{"compound": "an O vacancy near the interface of SiO2 on the polar faces of 4H-SiC (model 3)", "system": "0.8 Å into the amorphous SiO2 from interface 1, the Si face, (0001), of 4H-SiC against SiO2", "method": "r2SCAN", "remark": "one site in one model; one charge is only metastable; the carrier is trapped on other atoms nearby; the same calculation in HSE06 missed its lab check", "thermodynamic transition level ε(0/-1) relative to the 4H-SiC valence band maximum [eV]": 2.99}